DFT results

Ca2CuGe2 (C2/m)
functional: r2SCAN
volume per atom: 21.3 Å³ per atom

Y3GeN (Pm-3m), in the unit cell of La3GeN
functional: HSE06
N(E) within ~0.2 eV of EF: 0.568 states/eV per atom